DFT results

Task: estimate the DFT-HSE06 result for a H interstitial (H_i) in 4H-SiC (4H structure, net charge +1) (remark: rough, as an atom is too loosely held to be harmonic).
Answer: bond-stretching force constant k between H and its nearest C neighbor 24.7 eV/Å², bond-stretching force constant k between H and its nearest Si neighbor 5.5 eV/Å², k_stretch(H–C) for the 2nd closest C atom to H 0.2 eV/Å², radial force constant kr between H and each of the 2nd to 3rd closest neighbouring Si atoms 3.0 eV/Å² and k_stretch(H–C) for the 3rd–4th nearest C -0.1 eV/Å²